[r2SCAN molecular dynamics] α-cristobalite SiO2(101) with 4.9 single silanols per nm², one impact of a neutral 50 eV Ar atom, incident along the normal, aimed at a point 0.1 Å from the highest Si atom, on a line that passes 0.87 Å from O at the top and 1.68 Å from H 0.1 Å above the top, slab at 0 K, at the moment of the greatest force on the projectile (remark: one trajectory, not a mean): force experienced by the projectile = 36.8 eV/Å, separation between the projectile and its nearest Si neighbour = 1.59 angstrom, projectile position along the inward surface normal, with the highest host atom as zero = 0.18 angstrom, E_kin,proj = 11.58 eV